Computed values

1. gas-phase ligand-exchange reaction Al(CH3)2Cl + Al(C2H5)3 → Al(C2H5)(CH3)2 + Al(C2H5)2Cl: collision theory for hard spheres 5 Å across (remark: not checked against measurements; no saddle was found, and the real rate may be far lower) log10 rate constant (upper bound, cm3 molecule-1 s-1, 100 °C, high-P limit) -9.6, log10 rate constant (upper bound, cm3 molecule-1 s-1, 200 °C, high-P limit) -9.6, log10 rate constant (upper bound, cm3 molecule-1 s-1, 300 °C, high-P limit) -9.5, log10 rate constant (upper bound, cm3 molecule-1 s-1, 400 °C, high-P limit) -9.5
2. amorphous In-Ga-Zn oxide (In:Ga:Zn = 2:3:1), O atom (bonded to 3 Ga at 1.84 to 1.89 Å), defect-free, quenched sample 1: r²SCAN with semicore states (remark: such values missed their lab check; a learned potential made the glass) ¹⁷O quadrupolar coupling constant C_Q 5.44 MHz